At the rev-vdW-DF2 level, atomic F on the Al-terminated θ-CuAl2(001) surface (7 F* per cell, areal density 9.6 nm⁻², weakest-binding F at its minimum-energy site, other F* staying adsorbed) (remark: the layer reconstructs the surface, and other reconstructions may be lower) shows a largest displacement of a host atom (in the cell, from all its F atoms together) of 2.48 Å and a strain energy of the host lattice (in the cell, from all its F atoms together) of 2.99 eV.
At the rev-vdW-DF2 level, carbon interstitial in the subsurface region of Ir(111) (most stable subsurface site at depths of 2.15 to 4.3 Å, 1.7 C per nm²) shows a largest displacement of a host atom of 0.15 Å and a strain energy of the host lattice of 0.84 eV.
According to rev-vdW-DF2, the saddle point for O migration into the Rh(111) surface (10.6 O/nm² (6/cell), weakest-bound adatom, surface ↔ subsurface (≤ 2.15 Å deep), most stable site of each, rest on the surface) (remark: the saddle leads to a state with a displaced host atom) has a largest displacement of a host atom (in the cell, from all its O atoms together) of 1.77 Å and a strain energy of the host lattice (in the cell, from all its O atoms together) of 3.31 eV.
According to rev-vdW-DF2, subsurface interstitial O under the Al-terminated Al3Ti(110) surface (the most weakly bound atom of an adsorbed layer of 5.7 O atoms/nm² (4 per cell), with the others left on the surface, most stable site up to 2.15 Å deep) has a largest displacement of a host atom (in the cell, from all its O atoms together) of 0.65 Å and a strain energy of the host lattice (in the cell, from all its O atoms together) of 1.07 eV.